{"formula": "adsorbate-free Si(100) with tilted dimers in a p(2×2) arrangement", "case": "band of the rock of CH3 bonded to N (mixed with the antisymmetric deformation of CH3 bonded to N; the highest in wavenumber of 3 such; one mode per cell) at the reacting site after the step SiMe3(NMe2) → SiMe3* + NMe2*, lateral cell size 1.2 nm²", "xc": "rev-vdW-DF2", "remark": "not checked against measurements; the product may have lower forms", "infrared intensity (per cell, field normal to the surface) [km/mol]": 6.7}
{"formula": "α-cristobalite SiO2(101) with a single-silanol density of 4.9 nm⁻²", "case": "band of the Hf-O stretch of OH bonded to Hf (mixed with the bend of OH bonded to Hf; the 2nd highest in wavenumber of 3 such; one mode per cell) at the reacting site before the step Hf-O-H* + HfCl4 → Hf-O-HfCl3* + HCl (earlier: HfCl4 binds at O-H and loses Cl as HCl, then H2O replaces the grafted group's Cl with OH, releasing HCl (three times)), lateral cell size 1.6 nm²", "xc": "DFT (PBEsol)", "remark": "not checked against measurements; less sure, as it couples to atoms that were held; rough, from few k-points", "infrared intensity (per cell, summed over both in-plane directions) [km/mol]": 83}